{"formula": "SrSn4Se5", "sg": "C2/m", "xc": "DFT (r2SCAN)", "a [angstrom]": 7.448, "cell length b [angstrom]": 21.56, "unit-cell parameter c [angstrom]": 4.302}
{"formula": "hexagonal Sn3Zr5", "sg": "P6_3/mcm", "case": "point defect Al_Sn, 1 in 12", "xc": "DFT (r2SCAN)", "a [angstrom]": 8.497, "unit-cell parameter c [angstrom]": 5.797, "mean dopant-site bond length (CN = 11) [angstrom]": 3.045, "volumetric strain based on volume per atom [%]": -0.627}
{"formula": "chalcopyrite CdGeAs2", "sg": "I-42d", "case": "Zn substituting for Cd, 1 in 10", "xc": "DFT (r2SCAN)", "a [angstrom]": 5.947, "unit-cell parameter c [angstrom]": 11.30, "mean dopant-site bond length (CN = 4) [angstrom]": 2.498, "volumetric strain based on volume per atom [%]": -1.085}
{"formula": "rhombohedral BaLaTe2", "sg": "R3m", "case": "point defect Sr_Ba, 1 in 7", "xc": "DFT (PBEsol)", "a [angstrom]": 4.527, "unit-cell parameter c [angstrom]": 24.57, "mean dopant-site bond length (CN = 6) [angstrom]": 3.365, "volumetric strain based on volume per atom [%]": -0.825}
{"formula": "tetragonal AgAl3Co2", "sg": "P4/mmm", "xc": "DFT (r2SCAN)", "a [angstrom]": 2.810, "unit-cell parameter c [angstrom]": 9.810}
{"formula": "YPtGa2Al4", "sg": "P4/mmm", "xc": "DFT (r2SCAN)", "a [angstrom]": 4.173, "unit-cell parameter c [angstrom]": 8.334, "crystal density [g/cc]": 6.080, "mean nearest-neighbour (NN) spacing [angstrom]": 2.578, "average nearest-neighbor distance around Pt (CN = 8) [angstrom]": 2.527}
{"formula": "ZrNiInSe3", "sg": "Cmcm", "case": "Mn substituting for Ni, 1 in 6", "xc": "DFT (r2SCAN)", "remark": "doubtful: the cells may differ in a second way, such as a distortion that only some of them made, so their differences needn't come from the stated change", "a [angstrom]": 3.788, "cell length b [angstrom]": 14.44, "unit-cell parameter c [angstrom]": 10.19, "volumetric strain based on volume per atom [%]": 4.133}
{"formula": "cubic Cr2W", "sg": "Fd-3m", "xc": "DFT (PBEsol)", "a [angstrom]": 6.733}
{"formula": "orthorhombic Bi2Fe4O9", "sg": "Pbam", "case": "point defect N_O (site 3 of 4), 1 in 18", "xc": "DFT (r2SCAN)", "remark": "not the ground state", "a [angstrom]": 8.069, "cell length b [angstrom]": 8.448, "unit-cell parameter c [angstrom]": 5.958, "mean dopant-site bond length (CN = 3) [angstrom]": 1.864, "volumetric strain based on volume per atom [%]": -1.333}
{"formula": "PSYZn", "case": "point defect Br_S in a sheet, 1 in 8", "xc": "DFT (r2SCAN)", "a [angstrom]": 4.041, "thickness d from the bottommost to the topmost atom [angstrom]": 9.673, "mean dopant-site bond length (CN = 3) [angstrom]": 2.906, "ΔA_atom/A_atom [%]": 0.887}
{"formula": "hexagonal KSbSr", "sg": "P6_3/mmc", "case": "point defect Cs_K, 1 in 16", "xc": "DFT (r2SCAN)", "a [angstrom]": 5.847, "unit-cell parameter c [angstrom]": 7.209, "mean dopant-site bond length (CN = 14) [angstrom]": 3.830, "volumetric strain based on volume per atom [%]": 0.783}
{"formula": "monoclinic HfIn4Mg3", "sg": "C2/m", "case": "point defect Pb_Mg (next to 4 Hf and 8 In), 1 in 12", "xc": "DFT (PBEsol)", "a [angstrom]": 6.255, "cell length b [angstrom]": 6.251, "unit-cell parameter c [angstrom]": 9.466, "mean dopant-site bond length (CN = 12) [angstrom]": 3.163, "volumetric strain based on volume per atom [%]": 1.137}
{"formula": "trigonal Al2Ga2LaY", "sg": "P-3m1", "xc": "DFT (r2SCAN)", "a [angstrom]": 4.295, "unit-cell parameter c [angstrom]": 8.660}
{"formula": "orthorhombic MgN4Sc2Sn", "sg": "Pmm2", "xc": "DFT (r2SCAN)", "a [angstrom]": 3.640, "cell length b [angstrom]": 4.524, "unit-cell parameter c [angstrom]": 6.457}
{"formula": "trigonal Ca2Cl2Te", "sg": "P-3m1", "xc": "DFT (r2SCAN)", "a [angstrom]": 4.491, "unit-cell parameter c [angstrom]": 8.083}
{"formula": "trigonal ordered Cd0.75Zn0.25S0.75Te0.25", "sg": "P3m1", "xc": "hybrid DFT (HSE06)", "a [angstrom]": 4.190, "unit-cell parameter c [angstrom]": 13.83}